Computed values

r²SCAN gives Al5N2P2Sb (I-4m2) (remark: doubtful: a label or description may not fit the structure that was computed) a mean distance between the Al site and its first-shell neighbors of 2.149 Å.

r²SCAN predicts that Al8N3As4Sb (P3m1) (remark: doubtful: the result may have an error that comes from the set-up or the analysis) has a mean distance between the Al site and its first-shell neighbors of 2.252 Å.

r²SCAN predicts that La2PdPtAl2N2 (P21/m) has a mean distance between the Al site and its first-shell neighbors of 1.862 Å.

GGA-PBEsol predicts that Al5NAs3Sb (Cm) has a mean distance between the Al site and its first-shell neighbors of 2.425 Å.

r²SCAN gives Al5N2As2Sb (Cm) a mean distance between the Al site and its first-shell neighbors of 2.150 Å.

r²SCAN gives Al6N2P3Sb (Pm) (remark: doubtful: the result may have an error that comes from the set-up or the analysis) a mean distance between the Al site and its first-shell neighbors of 2.188 Å.

HSE06+D3 gives ordered BiAlTe1.5S1.5 (Pm) a mean distance between the Al site and its first-shell neighbors of 2.592 Å.

GGA-PBEsol gives ordered Rb0.25Li0.75AlH (Pm) a mean distance between the Al site and its first-shell neighbors of 1.707 Å.

r²SCAN predicts that CsAl5S8 (C2/m) has a mean distance between the Al site and its first-shell neighbors of 2.416 Å.

r²SCAN gives Sr2IrAl2 (C2/m) a mean distance between the Al site and its first-shell neighbors of 2.572 Å.